DFT results

Within r2SCAN+rVV10, tetragonal zirconium monotelluride (P4/nmm, #129) is found to have a formation energy of -1.02 eV/atom. rhombohedral Pd3Te2 (R32, #155) was studied in r2SCAN, where its formation energy equals -0.40 eV/atom. orthorhombic YCuO3 (Pnma, #62) was studied in r2SCAN, where its formation energy equals -2.27 eV/atom. Within r2SCAN, orthorhombic SrGd2O4 (Pnma, #62) is found to have a formation energy of -3.51 eV/atom. rhombohedral Sr3Gd4O9 (R3, #146) was studied in r2SCAN, where its formation energy equals -3.37 eV/atom. Within r2SCAN+rVV10, rock salt lanthanum monophosphide (Fm-3m, #225) is found to have a formation energy of -1.82 eV/atom. In experiments on LaP (Fm-3m), the formation enthalpy is -72.2 kcal/mol (NaCl type). Ca5Cu6O12 (P2/c) was studied in r2SCAN, where its formation energy equals -1.84 eV/atom. rhombohedral ZnMn3O7 (R-3, #148) was studied in r2SCAN+U, where its formation energy equals -1.82 eV/atom. rhombohedral CmHCl2 (R3m, #160) was studied in r2SCAN+rVV10, where its formation energy equals -2.00 eV/atom. hexagonal Gd2CBr (P6_3/mmc, #194) was studied in r2SCAN, where its formation energy equals -1.12 eV/atom. Within r2SCAN+rVV10, rhombohedral PaSiBr (R-3m, #166) is found to have a formation energy of -1.01 eV/atom. Within r2SCAN, a configurationally random alloy of (AgxCu1−x)2CdSiS4 (x = 0.625) (Pmn2_1, #31) is found to have a formation energy of -0.59 eV/atom. Within r2SCAN+rVV10, a configurationally random alloy of CaSrN (R-3m, #166) is found to have a formation energy of -0.82 eV/atom. Within r2SCAN+rVV10, SrMg2I6 (C2/m) is found to have a formation energy of -1.43 eV/atom. Within r2SCAN+U, a configurationally random alloy of LuVxCo1−xO3 (x = 0.25) (Pnma, #62) is found to have a formation energy of -2.75 eV/atom. orthorhombic AgMgVO4 (Pnma, #62) was studied in r2SCAN, where its formation energy equals -2.23 eV/atom. A configurationally random alloy of GaxFe1−xN (x = 0.25) (F-43m, #216) was studied in r2SCAN, where its formation energy equals -0.22 eV/atom. Within r2SCAN+rVV10, hexagonal ordered WSe1.5S0.5 (P-6m2, #187) is found to have a formation energy of -0.68 eV/atom. rhombohedral ordered CaBr0.5Cl1.5 (R-3m, #166) was studied in r2SCAN+rVV10, where its formation energy equals -2.66 eV/atom. Within r2SCAN, a random alloy of Ga0.491Al0.509As (F-43m) is found to have a formation energy of -0.54 eV/atom. Within r2SCAN, monoclinic La3BiO3 (C2/m, #12) is found to have a formation energy of -3.03 eV/atom. Within r2SCAN+rVV10, monoclinic AlICl6 (P2_1, #4) is found to have a formation energy of -1.10 eV/atom. A configurationally random alloy of GdVxTi1−xO3 (x = 0.5) (Pnma, #62) was studied in r2SCAN+U, where its formation energy equals -3.40 eV/atom. A configurationally random alloy of SrxBa1−xGd2O4 (x = 0.75) (Pnma, #62) was studied in r2SCAN, where its formation energy equals -3.50 eV/atom. A configurationally random alloy of (WxNi1−x)2B (x = 0.75) (I4/mcm, #140) was studied in r2SCAN (remark: The cell didn't keep the structure that is given, since the atoms of one kind of site moved 0.15 Å together, so its values are those of a distorted form), where its formation energy equals -0.17 eV/atom. A configurationally random alloy of YxCa1−xGe (x = 0.5) (Cmcm, #63) was studied in r2SCAN, where its formation energy equals -0.83 eV/atom. Within r2SCAN+U, a configurationally random alloy of NixCo1−xTa2O6 (x = 0.75) (P4_2/mnm, #136) is found to have a formation energy of -2.80 eV/atom. A configurationally random alloy of CdGexSi1−xP2 (x = 0.75) (I-42d, #122) was studied in r2SCAN, where its formation energy equals -0.20 eV/atom. A configurationally random alloy of BaxCa1−xMoO4 (x = 0.65) (I4_1/a, #88) was studied in r2SCAN, where its formation energy equals -2.74 eV/atom. Within r2SCAN, tetragonal lanthanum aluminium oxide (I4/mcm, #140) is found to have a formation energy of -3.62 eV/atom. As measured, LaAlO3 (perovskite, R-3c) has a formation enthalpy of -1801.6 kJ/mol (298 K). Ti5Al2C3 MAX phase was studied in r2SCAN, where its formation energy equals -0.85 eV/atom. Within r2SCAN, a configurationally random alloy of Ni3Ge0.75Ga0.25 (Pm-3m, #221) is found to have a formation energy of -0.25 eV/atom.